First-principles data

AuSi₇C₈ (No. 1), pair in the middle configuration; PET-OMat-S (machine-learned potential); interaction energy of the pair (negative for attraction) -0.364 eV
Cd₂OSe (No. 122); HSEsol; calculated band gap 0.79 eV
Ir3Rh5Co8 (P3m1); HISS (remark: doubtful: the cell isn't fully relaxed); density of states within about 0.4 eV of the Fermi level 0.386 states/eV per atom; spin polarisation near the Fermi level -16.82 %; largest spin moment on one atom 2.503 μB
Ga₂AlAs₂Sb (No. 156), Si substitutional on As (site 1 of 4), 1 in every 12 substituted; DFT-r2SCAN; lattice constant a 4.090 Å; lattice constant c 20.48 Å; mean distance from the doped site to its 4 nearest neighbours 2.423 Å; change in volume per atom -0.616 %
potassium sodium strontium bromide (KNaSr₂Br₆) (No. 146), neutral Br vacancy (site 1 of 2), 30-atom supercell, referenced to the pure elements; DFT-r2SCAN; formation energy 4.53 eV
Zr2Ni2P3 (P-1); EV93; density of states within about 0.4 eV of the Fermi level 0.457 states/eV per atom
BaPdInSn2, (100) film, about 10 Å thick (on the ordered crystal's own axes); DFT-HSE06; calculated band gap 0.00 eV
zirconium titanium tin sulfide (ZrTiSnS₆), 2D sheet; HISS; electron affinity 5.64 eV
MoIr₅ intermetallic (No. 12), (010) face, 3.8 Å thick film; HSE12+SOC; work function 5.24 eV
Pb₃S₂Se (No. 11); WC; mean electron effective mass 0.14 electron masses
tantalum germanide (TaGe) (No. 198), (001) face, 5.1 Å thick film; DFT-HSE06; calculated band gap 0.00 eV
Ti2MoPd (Fm-3m), (110) surface, 11.0 Å film; DFT-PBEsol; density of states within about 0.2 eV of the Fermi level 0.745 states/eV per atom